First-principles data

At the HSE06 on r2SCAN+rVV10 geometries level, Li/Ti co-substituted wurtzite AlN with cation-site fractions of 2.08% Li and 4.17% Ti (stress-free, one quasi-random Al45Ti2LiN48 cell, lowest unconstrained path found for polarization reversal in 48 formula units) (remark: not checked against measurements) shows a ferroelectric switching barrier of 80.3 meV per formula unit. At the RPBE at r2SCAN's lattice level, the V_Si–P_Si pair in 4H-SiC (P63mc) (4H polytype, charge -1, Cs symmetry, local vibrational mode: the 2nd highest of 2, mostly of atoms other than the defect's P, in a phonon gap) (remark: its lab check passed, but had no case like this) shows a ν_harm of 720 cm⁻¹. At the optB88-vdW//rev-vdW-DF2 level, Co(tmeda)Cl2 adsorbed on Co/Si-terminated CoSi(100) precovered with 6.4 Cl per nm² (1.56 nm² cell, tmeda: tetramethylethylenediamine) (remark: the same calculation in rev-vdW-DF2 missed its lab check on clean surfaces) shows an adsorption energy E_ads (negative = bound) of -1.42 eV. According to r2SCAN+rVV10 with PBEsol's Born charges and ε∞, perovskite GdScO3 ((110) film at 0% biaxial strain, space group P-1, pseudocubic axes a ≤ b, single domain at 0 K and fixed strain) (remark: not checked against measurements) has an average static dielectric constant of 25.3, a static out-of-plane permittivity of 26.9, a total (electronic + ionic) dielectric constant along a of 23.5, a static relative permittivity along the b axis of 29.0 and a static dielectric constant along c of 23.5. At the hybrid DFT (HSE06) level, Nb on Zr's site next to a vacancy of O in monoclinic ZrO2 (P21/c) (charge 0, spin 1/2, on the O site with 4 Zr at a mean 2.21 Å, about C1 symmetry, nucleus: Zr with 6 O at 2.03 to 2.31 Å, 3.35 Å from the atom with the most spin) (remark: hardly checked against measurements for such a metal; the isotropic part is numerically unsure by about 3 MHz; the isotropic part lacks core polarization) shows a ⁹¹Zr isotropic hyperfine coupling constant of 8.62 MHz. At the LAK on r2SCAN geometries level, an O atom (bonded to 1 In, 1 Ga and 1 Zn at 1.84 to 2.13 Å) in amorphous oxide with a metal composition of In:Ga:Zn = 2:3:1 (defect-free, quenched sample 3) (remark: such values missed their lab check; a learned potential made the glass) shows a ¹⁷O quadrupolar coupling constant C_Q of -3.41 MHz. According to HISS, hydrogen interstitial (H_i) in amorphous In-W oxide with In:W = 14:1 (156-atom sample no. 4, Fermi level at the conduction band minimum, against ½H2) (remark: a learned potential made the glass; not checked against measurements; includes a lasting rearrangement of the glass) has an E_form at the most stable site (OH beside 2 trapped e⁻, q = -1) of -0.43 eV. At the r2SCAN on HSE06 geometries level, the V_O–V_O pair in ZrSiO4 (I41/amd) (charge -1, spin 1/2, about C2 symmetry, nucleus: O with 1 Si at 1.62 Å and 2 Zr at 2.12 to 2.32 Å, 2.32 Å from the atom with the most spin, mean of 2 alike) (remark: this charge is never the stable one; in a test radical the isotropic part was over 25% off the all-electron value) shows a ¹⁷O hyperfine coupling (Axx + Ayy + Azz)/3 of -3.65 MHz and an electron–nuclear dipolar coupling constant T for ¹⁷O (A∥ = A_iso + 2T) of -1.34 MHz. According to RPBE ΔSCF on r2SCAN+rVV10 geometries, an N atom (in C2H6N; bonded to 2 C, and to Ti of the surface) of reacted ZrCp(NMe2)3 (split into C9H17N2Zr (on Si and Ti) and C2H6N (on Ti)) on pristine (001) facet of C54-type TiSi2 (coverage 0.64 per nm²) (remark: its lab check passed, but had no case like this; the thin slab distorts; the surface is metastable, as it has a lower form; other products may be lower) has a N 1s binding energy (referenced to the Fermi level, calibrated to one measured line) of 397.82 eV. At the hybrid DFT (HSE06) level, O interstitial near the amorphous HfO2/amorphous SiO2 interface (5.3 Å into the amorphous HfO2 from interface 1, bonded to 2 O at charge +2, bonded to 3 Hf at charge -2, Fermi level at the VBM of amorphous HfO2, against O2 molecules) (remark: one site in one model; the defect moves or rebonds away from this site; not checked against measurements) shows a ΔHf (q = -2) of 4.67 eV. According to DFT (r2SCAN), Al on Si's site next to C on Si's site in beta-Si3N4 (P63/m) (net spin 2 μB at charge +1 and 1 μB at charge 0) (remark: the same atoms are lower as another defect; one charge would lose its carrier to a band) has a configuration-coordinate difference ΔQ between the q = +1 and q = 0 equilibrium geometries of 1.31 amu^½ Å and a maximum atomic displacement between charge states +1 and 0 of 0.24 Å. According to DFT (r2SCAN), an In atom (bonded to 5 O; 3.93 Å from the defect) at an O vacancy holding one H (charge -1; as H on metal; the missing O was bonded to 3 In and 1 Ga; nearest metals Ga at 1.7 Å, In at 1.9 Å, In at 2.4 Å, In at 2.5 Å and In at 3.6 Å) in indium gallium oxide (amorphous, 3 In per 1 Ga) (remark: not checked against measurements; a learned potential made the glass; it may ionize in a larger cell; metals trap two of the electrons, and in HSE06 such forms are almost never as stable as charge +1; without the cell's charged background, about 0.2 eV higher per unit of positive charge; with the core hole its sign may differ) has an initial-state In 1s core-level shift (CLS) from the mean In binding energy in the defect-free film of -0.23 eV and an initial-state indium 1s core-electron binding energy minus that of the same atom without the defect of -0.01 eV. According to r2SCAN molecular dynamics, one impact of a neutral 50 eV Ar atom on bare TiN(100) surface (incident at 30° from the normal, on a line that passes 0.06 Å from N at the top and 1.98 Å from Ti 0.2 Å below the top, slab at 0 K, depths below the host's highest atom, negative above it) (remark: one trajectory, not a mean) has a projectile kinetic energy at 26.3 fs of 24.45 eV, a projectile kinetic energy at 27.5 fs of 20.86 eV, a projectile kinetic energy at 62.8 fs of 0.14 eV, a projectile kinetic energy at 150.7 fs of 3.00 eV, a projectile kinetic energy at 193.5 fs of 4.95 eV and a projectile kinetic energy at 219.7 fs of 5.16 eV. At the DFT (r2SCAN) level, an O atom (neighbours Ga at 2.03 Å (which has 5 O), In at 2.11 Å (5 O), In at 2.14 Å (5 O), In at 2.24 Å (4 O); 2.49 Å from the defect) at an O vacancy holding one H (charge +1; as H on metal; the missing O was bonded to 3 In; nearest metals In at 1.9 Å, In at 2.1 Å, In at 2.3 Å, In at 3.1 Å and Ga at 3.3 Å) in amorphous oxide with a metal composition of In:Ga:Zn = 2:1:1 (remark: not checked against measurements; a learned potential made the glass; without the cell's charged background, about 0.2 eV higher per unit of positive charge; with the core hole its sign may differ) shows an initial-state O 1s core-level shift (CLS) from the mean O binding energy in the defect-free film of 0.42 eV and an initial-state oxygen 1s core-electron binding energy minus that of the same atom without the defect of 0.73 eV. At the DFT (r2SCAN) level, an O atom (bonded to 1 In and 2 Ga; 3.07 Å from the defect) at interstitial H (charge +1; as a hydroxyl; nearest metals Ga at 2.4 Å, Ga at 2.5 Å, Ga at 2.6 Å, Ga at 3.0 Å and Ga at 3.4 Å) in indium gallium oxide (amorphous, 1 In per 5 Ga) (remark: such values missed their lab check; a learned potential made the glass) shows a ¹⁷O quadrupolar coupling constant C_Q of 6.07 MHz and a η (EFG) of 0.73. According to PBE0-D3(BJ)/SMD//B3LYP-D4, hydrolysis of the Ge–Si bond in the SiGe cluster model Ge(SiH3)(OH)2-SiH3 by H2O in aqueous solution (1 further explicit water, in pure water, direct path with no adduct) (remark: this method missed its lab check; the change with temperature is unreliable; ωB97M-V's barriers for Ge and SiGe are far above those from measured etch rates) has a log10 of the pseudo-first-order Eyring rate constant per bond in s⁻¹ at 80 °C in pure water of -12.1 and a log10 of the pseudo-first-order Eyring rate constant per bond in s⁻¹ at 160 °C in pure water of -8.7. According to rev-vdW-DF2, the reaction Ti(N(CH3)2)2Cl2* → Ti(N(CH3)2)2Cl* + Cl* on Al-terminated Al3Ti(110) precovered with 2.9 CH3CH(CH2)CH3 per nm² (1.4 nm² cell) (remark: this method missed its lab check on clean surfaces' barriers; the layer rearranges into a higher form than its reference, and a lower one may exist; the barrier may be too high, as the path starts above the reactants' lowest state; the search may have missed a lower arrangement of the layer) has an activation barrier relative to the adsorbed reactant of 0.71 eV. According to LAK on r2SCAN geometries, an In atom (bonded to 6 O; 3.34 Å from the defect) at an O vacancy holding one H (charge -1; as H on metal; the missing O was bonded to 2 In and 1 Ga; nearest metals In at 1.9 Å, In at 2.1 Å, Ga at 2.4 Å, Ga at 3.3 Å and Ga at 3.4 Å) in amorphous oxide with a metal composition of In:Ga:Zn = 3:2:1 (remark: such values missed their lab check, which had only other elements; a learned potential made the glass; it may ionize in a larger cell; metals trap two of the electrons, and in HSE06 such forms are almost never as stable as charge +1) has a QCC C_Q for In-115 of -199 MHz. At the rev-vdW-DF2 on r2SCAN+rVV10 geometries level, the reaction Se-Se + H2O → Se-OH + H-Se of one molecule with one Se-Se bond in amorphous phase of As2Se3 (at one 2.37 Å bond picked as typical, with the attacked Se bonded to 1 Se and 1 As, and the leaving Se to 1 Se and 1 As at an angle of 101° to the bond) (remark: the same calculation in r2SCAN+rVV10 missed its lab check on reaction energies; a learned potential made the glass) shows a ΔrE relative to the infinitely separated molecule and glass, negative if exoergic of 1.03 eV. At the PBE0-D3(BJ)//ωB97X-D3(BJ) level, the gas-phase ion-pair formation e⁻ + RhCp(CO)(thf) → RhCp(thf)⁻ (as loosely held pieces) + CO⁺ + e⁻ (thf: tetrahydrofuran) (remark: not checked against measurements; a ground state's spin is unsure) shows a thermochemical onset at 0 K of 16.06 eV. According to RPBE//rev-vdW-DF2, the reaction of adsorbed ZrCl4 with adsorbed AlCl2 to adsorbed AlCl3 and adsorbed ZrCl3 on Al-terminated D0₂₃-ZrAl3(110) (remark: close to its periodic image, so may depend on the cell's size) has a reaction barrier referenced to the separately adsorbed reactants of 0.68 eV. At the hybrid DFT (HSE06) level, Al on La's site next to Ge on La's site in hexagonal La2O3 (P-3m1) (charge 0, spin 1/2, about C1 symmetry, nucleus: O with 1 Ge at 1.80 Å and 3 La at 2.55 to 2.71 Å, 1.8 Å from the atom with the most spin, mean of 2 alike) (remark: this charge is never the stable one) shows a ¹⁷O A-tensor eigenvalue of smallest magnitude of -24.5 MHz, a ¹⁷O HFC principal value Aii (second largest in magnitude) of -24.6 MHz, a largest-magnitude principal value of the ¹⁷O hyperfine tensor of -76.1 MHz and a core spin-polarisation contribution to A_iso(¹⁷O) of 13.7 MHz. At the harmonic transition-state theory on RPBE//rev-vdW-DF2 level, NH3* → NH2* + H* on Ru(10-15) with 1.2 nm⁻² of preadsorbed 1,3-cyclohexadiene (1.69 nm² cell, chd: 1,3-cyclohexadiene) (remark: any barrier to entering the layer is left out) shows a log10 of the reactive sticking coefficient at 300 °C, neglecting site blocking by the layer of -7.5. At the r2SCAN+rVV10 + harmonic transition-state theory on rescaled r2SCAN geometries and vibrations level, B interstitial migration in Ti5Si3 (P63/mcm) (in the fastest direction, along [001], under 1 bar each of B2H6 and H2, as if the solution stayed dilute and no compound formed) (remark: not checked against measurements; beyond the dilute limit, so only a formal value) shows a log10 permeability in atoms/(m·s) at 100 °C of 5.7, a log10 permeability in atoms/(m·s) at 400 °C of 15.5 and a log10 permeability in atoms/(m·s) at 800 °C of 20.1.